DFT results

According to r²SCAN, Cr$_3$As$_2$O$_8$ (space group P2$_1$/c, monoclinic) has a maximum local spin moment of 3.720 Bohr magnetons.